DFT results

| Compound | Symmetry | Case | Functional | Result |
|---|---|---|---|---|
| La3IrPt2 | C2/m, #12 | (100) face, 13.7 Å thick film | r2SCAN | mean distance to the nearest neighbour 2.867 Å; distance between the film's outermost nuclei 12.10 Å; shortest distance between two atoms 2.811 Å |
| MnFe5Al6 | Cmmm | (010) surface, 6.1 Å film | PBEsol | mean distance to the nearest neighbour 2.444 Å; distance between the film's outermost nuclei 4.351 Å; shortest distance between two atoms 2.416 Å |
| Ru3CuAl6 | Amm2, #38 | (010) face, 6.5 Å thick film | r2SCAN | mean distance to the nearest neighbour 2.518 Å; distance between the film's outermost nuclei 4.676 Å; shortest distance between two atoms 2.411 Å |
| Ti3Ir2Zn3 | P-62m, #189 | (10-10) face, 6.0 Å thick film | r2SCAN | mean distance to the nearest neighbour 2.527 Å; distance between the film's outermost nuclei 4.330 Å; shortest distance between two atoms 2.462 Å |
| MgInBi | Pnma, #62 | (010) face, 10.0 Å thick film | PBEsol | mean distance to the nearest neighbour 3.016 Å; distance between the film's outermost nuclei 7.768 Å; shortest distance between two atoms 2.947 Å |
| V9Ir | C2/m | (010) surface, 8.4 Å film | r2SCAN | mean distance to the nearest neighbour 2.496 Å; distance between the film's outermost nuclei 6.269 Å; shortest distance between two atoms 2.472 Å |
| LaSnSbO6 | P312, #149 | (11-20) face, 10.7 Å thick film | r2SCAN | mean distance to the nearest neighbour 2.015 Å; distance between the film's outermost nuclei 9.803 Å; shortest distance between two atoms 1.891 Å |
| Zr2Ru3PdSi3 | Amm2, #38 | (010) face, 21.7 Å thick film | r2SCAN | mean distance to the nearest neighbour 2.500 Å; distance between the film's outermost nuclei 20.37 Å; shortest distance between two atoms 2.341 Å |
| MgSO4 | I-4, #82 | (100) face, 5.2 Å thick film | HSE06 | mean distance to the nearest neighbour 1.549 Å; distance between the film's outermost nuclei 3.033 Å; shortest distance between two atoms 1.455 Å |
| MgZr3Co2 | P4/mmm, #123 | (101) face, 5.9 Å thick film | PBEsol | mean distance to the nearest neighbour 2.540 Å; distance between the film's outermost nuclei 4.615 Å; shortest distance between two atoms 2.362 Å |
| YHf2Rh3 | P4/mmm, #123 | (110) face, 9.1 Å thick film | r2SCAN | mean distance to the nearest neighbour 2.718 Å; distance between the film's outermost nuclei 7.473 Å; shortest distance between two atoms 2.589 Å |
| TiV6Mo5 | - | (010) slab, thickness ≈ 13 Å, indexed as {110} in the underlying cubic cell, Ta substituted for the outermost V | PBEsol | mean distance to the nearest neighbour 2.613 Å; height between the outermost atoms 11.00 Å; distance from a replaced site to the nearest atom of the rest of the film 2.625 Å |
| Hf2Ti3Ge4 | P21/c, #14 | (010) face, 13.7 Å thick film | r2SCAN | mean distance to the nearest neighbour 2.595 Å; distance between the film's outermost nuclei 12.56 Å; shortest distance between two atoms 2.524 Å |
| AuRhO2 | P63/mmc, #194 | (10-10) face, 10.6 Å thick film | HSE06 | mean distance to the nearest neighbour 2.014 Å; distance between the film's outermost nuclei 9.618 Å; shortest distance between two atoms 1.962 Å |
| Hf5NbRu6 | Immm, #71 | (001) face, 6.8 Å thick film | r2SCAN | mean distance to the nearest neighbour 2.707 Å; distance between the film's outermost nuclei 4.591 Å; shortest distance between two atoms 2.624 Å |
| CaAuInGa | C2/m, #12 | (100) face, 10.4 Å thick film | r2SCAN | mean distance to the nearest neighbour 2.789 Å; distance between the film's outermost nuclei 8.627 Å; shortest distance between two atoms 2.638 Å |
| V5GaAl2 | I4/mmm, #139 | (100) face, 3.7 Å thick film | r2SCAN | mean distance to the nearest neighbour 2.506 Å; distance between the film's outermost nuclei 2.511 Å; shortest distance between two atoms 2.403 Å |
| RuB | I41md | (110) surface, 4.0 Å film | r2SCAN | mean distance to the nearest neighbour 2.074 Å; distance between the film's outermost nuclei 2.656 Å; shortest distance between two atoms 2.068 Å |
| Mg3La4Sc | P4/mmm, #123 | (110) face, 5.5 Å thick film | r2SCAN | mean distance to the nearest neighbour 3.239 Å; distance between the film's outermost nuclei 3.350 Å; shortest distance between two atoms 3.126 Å |
| Mg6Ir2Ag | P-3m1, #164 | (0001) face, 8.5 Å thick film | r2SCAN | mean distance to the nearest neighbour 2.696 Å; distance between the film's outermost nuclei 7.130 Å; shortest distance between two atoms 2.604 Å |
| La3Ag2Zn | - | (110) film, about 11 Å thick ({110} on the underlying cubic axes), with Y for the outermost La | PBEsol | mean distance to the nearest neighbour 3.014 Å; height between the outermost atoms 7.624 Å; distance from a replaced site to the nearest atom of the rest of the film 2.916 Å |
| W2RuNi | - | (100) slab, ~8 Å slab cut parallel to {110} of the tetragonal parent structure, with Co occupying the outermost Ni sites | PBEsol | mean distance to the nearest neighbour 2.588 Å; height between the outermost atoms 5.612 Å; distance from a replaced site to the nearest atom of the rest of the film 2.561 Å |
| IrGe4 | Ccce, #68 | (001) face, 11.4 Å thick film | r2SCAN | mean distance to the nearest neighbour 2.461 Å; distance between the film's outermost nuclei 10.03 Å; shortest distance between two atoms 2.368 Å |
| Au2Ag3Zn6 | - | (001) film, about 10 Å thick (on the ordered crystal's own axes), with Cu for the outermost Au | PBEsol | mean distance to the nearest neighbour 2.499 Å; height between the outermost atoms 7.528 Å; distance from a replaced site to the nearest atom of the rest of the film 2.363 Å |